Calculated properties

According to DFT (r2SCAN), La3Zn2Al intermetallic [P-3m1] has a magnetic moment of 0.00 μB per atom.

At the DFT (r2SCAN) level, MnScInS3 [Pnma] shows a magnetic moment of 0.00 μB per atom.

At the DFT (r2SCAN) level, Ba2Pd5P4 (barium palladium phosphide) [Fmmm] shows a permittivity at 633 nm (ε1) of 1.4 and a permittivity at 633 nm (ε2) of 10.

According to DFT (r2SCAN), BaScMgPt2 intermetallic [I-4m2] has a states at the Fermi level of 0.44 per eV per atom.

According to r2SCAN+rVV10 shifted to the HSE06 gap, MgScInCl6 [P-31c] has a refractive index at long wavelengths of 1.84, an electronic permittivity of 3.39, a refractive index at 589 nm of 1.90, a birefringence at long wavelengths of 0.022, a birefringence at 589 nm of 0.030 and a Abbe number of 20.

According to r2SCAN+U, A-site-ordered perovskite Cu3Mn4O12Y has an interband ε2 (0.5 eV) of 4.4, an interband ε2 (0.75 eV) of 2.1, an interband ε2 (1 eV) of 1.5, an interband ε2 (1.25 eV) of 1.4, an interband ε2 (1.5 eV) of 1.5 and an interband ε2 (2 eV) of 3.8.

At the DFT (r2SCAN) level, Ba8ZnIn2 [C2/m] shows a largest spin moment within a sphere of 0.21 μB.

According to r2SCAN+rVV10, C13H10N2O [P21] has a distance to the next valence band of 0.00 eV.

At the r2SCAN+rVV10 level, K3LiPu2S6 (potassium lithium plutonium sulfide) [C2/m] shows a sizes of spin moments (with spin-orbit coupling, Pu) of 3.82 μB and a net spin moment (with spin-orbit coupling) of 7.72 μB per formula unit.

At the r2SCAN shifted to the HSE06 gap level, SrAgBeF5 (strontium silver beryllium fluoride) [Cmcm] shows a refractive index at long wavelengths of 1.46, an electronic permittivity of 2.14, a refractive index at 589 nm of 1.47, a birefringence at long wavelengths of 0.008, a birefringence at 589 nm of 0.008 and a Abbe number of 72.

According to DFT (r2SCAN), VRhAl2 [P4/mmm] has a mean Bader charge (V) of 0.13 e, a mean Bader charge (Rh) of -2.49 e and a mean Bader charge (Al) of 1.18 e.

According to hybrid DFT (HSE06), Sr2Mn2O5 (strontium manganese oxide) [Pbam] has a calculated least direct gap of 3.16 eV.

According to r2SCAN+rVV10, C8H5CuN7O2 [P-1] has a mean Bader basin volume (Cu) of 9.4 Å³, a mean Bader basin volume (C) of 9.9 Å³, a mean Bader basin volume (O) of 15.0 Å³, a mean Bader basin volume (N) of 13.0 Å³ and a mean Bader basin volume (H) of 6.4 Å³.

At the DFT (r2SCAN) level, CeYCu2Si2 (cerium yttrium copper silicide) [P-3m1] shows a unscreened plasma energy of free electrons of 2.29 eV, a least unscreened plasma energy over polarisations of 1.23 eV, a lowest plasmon of 14.47 eV, a plasmonic quality −ε1/ε2 at 633 nm of 0.20, a sunlight absorbed by an opaque piece of 48 % and a daylight through a 10 nm film of 37 %.

According to r2SCAN+rVV10 shifted to the HSE06 gap, CsAgTcCl6 (cesium silver technetium chloride) [P-31c] has a refractive index at 589 nm (across c) of 1.98 and a refractive index at 589 nm (along c) of 1.84.

According to r2SCAN+rVV10, CsLiTiCl6 (cesium lithium titanium chloride) [P312] has a mean Bader basin volume (Cs) of 38.5 Å³, a mean Bader basin volume (Li) of 3.5 Å³, a mean Bader basin volume (Ti) of 8.2 Å³ and a mean Bader basin volume (Cl) of 31.6 Å³.